{"compound": "Sc3TiRh4AsTe3", "space_group": "Pm", "method": "r2SCAN+rVV10", "energy of formation [eV per atom]": -0.95}
{"compound": "GeNb2N4", "space_group": "P41212", "method": "r2SCAN", "energy of formation [eV per atom]": -0.79}
{"compound": "Li2MgTiO4", "space_group": "C2/m", "method": "r2SCAN+U", "energy of formation [eV per atom]": -2.89}
{"compound": "PbIn2S4", "space_group": "Pnma", "method": "r2SCAN+rVV10", "energy of formation [eV per atom]": -0.77}
{"compound": "Be3BAs4", "space_group": "I-42m", "method": "r2SCAN", "energy of formation [eV per atom]": 0.03}
{"compound": "ScHfN2", "space_group": "P4/mmm", "method": "r2SCAN", "energy of formation [eV per atom]": -2.13}
{"compound": "TmCuAsO", "space_group": "P4/nmm", "method": "r2SCAN", "energy of formation [eV per atom]": -1.95}
{"compound": "NaW3Te3", "space_group": "P63/m", "method": "r2SCAN+rVV10", "energy of formation [eV per atom]": -0.28}